{"formula": "γ-polytype InSe (R3m) where Cl occupies 3.12% of the Se sites, dopant density 5.3 × 10²⁰ cm⁻³", "case": "bulk layered solid, neutral supercell doping, In-bonded site (3 neighbors) in the +z half of its layer, frozen undoped r2SCAN+rVV10 lattice, scalar-relativistic (no SOC)", "xc": "r2SCAN on r2SCAN+rVV10 geometries", "remark": "the same calculation in HSE06 missed its lab check; the sampled k-points may miss some valleys", "m*_opt (electrons) [m_0]": 0.366, "unscreened Drude plasma energy [eV]": 1.41}
{"formula": "the reaction SiBr4* → SiBr3* + Br* on Mo(111)", "xc": "harmonic transition-state theory on rev-vdW-DF2", "remark": "this method missed its lab check on barriers; it probably has a faster way to split; no saddle, as the path falls straight to the products; a reactant or product has no intact minimum; further bonds break past the saddle", "log₁₀(k_−1/s⁻¹), reverse step, per site with θ = 1 for each reacting adsorbate, T = 300 °C": -23.2}
{"formula": "4H-SiC", "sg": "P63mc", "case": "B on Si's site next to Cl on C's site, 4H polytype, charge +1, spin 1/2, on the hexagonal site of C and the quasi-cubic site of Si, about C1 symmetry, nucleus: Cl with 3 Si at 2.20 to 2.48 Å and 1 B at 2.36 Å, part of the defect, 2.48 Å from the atom with the most spin", "xc": "r2SCAN on HSE06 geometries", "remark": "the sign means little, as η is near 1", "eQV_zz/h for ³⁵Cl [MHz]": 18.6}
{"formula": "gaseous PH2(hmds)", "case": "name: (bis(trimethylsilyl)amino)phosphine", "xc": "binary-encounter-Bethe (BEB) theory on G0W0 levels//ωB97X-D3(BJ)", "remark": "not checked against measurements", "electron energy at which the ionization cross section peaks [eV]": 68}
{"formula": "O2 dissociation (O2* → 2 O*) on Rh(211) with 1.7 preadsorbed Cp ligands per nm²", "case": "A = 1.78 nm²", "xc": "harmonic transition-state theory on r2SCAN+rVV10//rev-vdW-DF2", "remark": "the same calculation in rev-vdW-DF2 missed its lab check on clean surfaces' barriers; it may split as it lands; the search may have missed a lower arrangement of the layer; the slab's lower magnetic state isn't used", "200 °C forward rate constant, log10(k/s⁻¹)": 10.1, "300 °C forward rate constant, log10(k/s⁻¹)": 10.6, "400 °C forward rate constant, log10(k/s⁻¹)": 11.0}
{"formula": "gaseous triplet CuH(SiHCl2)Cp", "xc": "ωB97X-D3(BJ)", "remark": "a species has a lower, rearranged form; a species is a high-lying triplet, not what would really form", "μ_tot [D]": 5.56}
{"formula": "short-circuited W(110)/ZrO2(001)/W(110) capacitor with a polar Pca2_1 film", "case": "8 cation planes thick, bcc W strained to fit the film, abrupt single-domain model, polarization counted from cubic fluorite, with 1 O removed for each outermost cation at its top interface, polarized toward the top interface, planes counted from the interface that the polarization points away from", "xc": "r2SCAN+rVV10", "remark": "not checked against measurements", "electronic density of states D(E_F) in cation layer 1 [per eV per cation]": 0.11, "electronic density of states D(E_F) in cation layer 2 [per eV per cation]": 0.0076, "electronic density of states D(E_F) in cation layer 3 [per eV per cation]": 0.00051, "electronic density of states D(E_F) in cation layer 4 [per eV per cation]": 9.9e-05, "electronic density of states D(E_F) in cation layer 5 [per eV per cation]": 0.00059, "electronic density of states D(E_F) in cation layer 6 [per eV per cation]": 0.0077}
{"formula": "In2O3 in the amorphous phase", "case": "O atom (of a hydroxyl; neighbours In at 2.10 Å (which has 5 O), In at 2.27 Å (6 O); H at 0.981 Å; 0.98 Å from the defect) at interstitial H (charge +1; as a hydroxyl; nearest metals In at 2.6 Å, In at 2.6 Å, In at 2.6 Å, In at 2.7 Å and In at 2.8 Å), broadening width 1 eV, energies corrected to reproduce the experimental peak in ZnO", "xc": "LAK with a full core hole on r2SCAN geometries", "remark": "not checked against measurements; a learned potential made the glass", "O K-edge absorption intensity at the top of peak 1 of 3 (as a cross section) [Mb]": 1.05, "oxygen K-edge photoabsorption cross section at peak 2 of 3 [Mb]": 0.69, "oxygen K-edge X-ray absorption cross section at peak 3 of 3 [Mb]": 0.37}
{"formula": "near-interfacial O_i defect in an a-HfO2/a-In2O3 stack", "case": "2.5 Å from interface 1 on the a-HfO2 side, q = +2: 2 Hf + 1 O neighbours, q = -2: 3 Hf neighbours, E_F = E_VBM(a-In2O3), O2 molecule as reference", "xc": "HISS", "remark": "one site in one model; includes a wider rearrangement of the stack; the defect moves or rebonds away from this site; not converged with the cell's size; its depth differs with its charge; not checked against measurements", "formation energy for a defect charge of -2 [eV]": 3.32}
{"formula": "rutile GeO2", "sg": "P42/mnm", "case": "Tc on Ge's site, charge +1, spin 1, about C2h symmetry, nucleus: Ge with 6 O at 1.85 to 1.91 Å, 2.93 Å from the atom with the most spin, mean of 2 alike", "xc": "DD-PBE0 on HSE06 geometries", "remark": "the ground state is unsure", "⁷³Ge quadrupolar coupling constant [MHz]": 15.6, "site spin magnetisation (Voronoi-cell integration) [electrons]": 0.013}
{"formula": "amorphous In-Ga-Zn oxide (In:Ga:Zn = 2:3:1)", "case": "O atom (bonded to 1 In and 2 Ga; 3.39 Å from the defect) at interstitial H (charge +1; as a hydroxyl; nearest metals Ga at 2.4 Å, Ga at 2.6 Å, In at 2.7 Å, Ga at 2.8 Å and Ga at 3.0 Å)", "xc": "HSE06 on r2SCAN geometries", "remark": "such values missed their lab check; a learned potential made the glass", "nuclear quadrupole coupling constant C_Q of ¹⁷O [MHz]": 5.46}
{"formula": "reaction [Co(H3SiO4)(H2O)5]²⁺ + H3SiO4⁻ ⇌ [Co(H3SiO4)2(H2O)4]⁺ + H2O in aqueous solution", "case": "ligand, in any protonation state: silicate", "xc": "ωB97M-V/SMD//B3LYP-D4 with 12 explicit outer waters", "remark": "this method missed its lab check; the method's mean absolute error on like measurements is 2.5 log units", "common logarithm of the equilibrium binding constant at 25 °C": 5.9, "standard molar Gibbs energy of reaction at 25 °C [kJ mol⁻¹]": -33.5}
{"formula": "Ir", "sg": "Fm-3m", "case": "(3 3 -1) surface, unreconstructed, vicinal to (110)", "xc": "RPBE on rescaled PBEsol geometries", "remark": "not checked against measurements", "surface energy [J/m²]": 2.45}
{"formula": "hydroxylated (001) surface of monoclinic ZrO2 with 7.5 bridging OH groups per nm²", "case": "band of the bend of OH bonded to two Zr (the 2nd highest in wavenumber of 4 such; 3 modes per cell) at the reacting site after the step O-H* + HfCl4 → O-HfCl3* + HCl, simulation cell of 1.1 nm²", "xc": "r2SCAN+rVV10", "remark": "such values missed their lab check in r2SCAN+rVV10; the product may have lower forms", "ω_harm (intensity-weighted mean) [cm^-1]": 739, "ν̃_harm with H replaced by ²H [cm^-1]": 575}
{"formula": "amorphous In-Zn oxide (In:Zn = 1:2)", "case": "O atom (bonded to 2 In and 2 Zn; 2.97 Å from the defect) at an O vacancy (charge +2; the missing O was bonded to 2 In and 2 Zn; nearest metals Zn at 2.1 Å, Zn at 2.3 Å, In at 2.4 Å, In at 2.4 Å and Zn at 2.8 Å)", "xc": "LAK on r2SCAN geometries", "remark": "such values missed their lab check; a learned potential made the glass; includes a lasting rearrangement of the glass", "nuclear quadrupole coupling constant C_Q of ¹⁷O [MHz]": -2.18}
{"formula": "dissociation of adsorbed SiH4 into adsorbed SiH3 and adsorbed H on the Si-terminated (011) surface of MnP-type RhSi (b < a < c setting) precovered with 8.8 Cl per nm²", "case": "A = 1.58 nm²", "xc": "rev-vdW-DF2", "remark": "this method missed its lab check on clean surfaces' barriers; the saddle is mainly another motion than the bond's breaking", "activation barrier relative to the adsorbed reactant [eV]": 0.30, "E_TS − E(separately adsorbed products) [eV]": 1.35}